r²SCAN+rVV10 gives a surface Hf atom (bonded to 6 O, and to O of the adsorbate; 3.3 Å below the adsorbate-free surface's top heavy atom) beside intact adsorbed Co(CO)3(NO) on a-HfO2 with OH coverage of 6.7 nm⁻² (surface coverage 0.84 nm⁻²) (remark: one small patch, and a learned potential made the glass) a shortest Hf-O bond distance of 1.96 Å, a longest Hf-O bond distance of 2.25 Å and a d(Hf–O_ads) of 2.73 Å.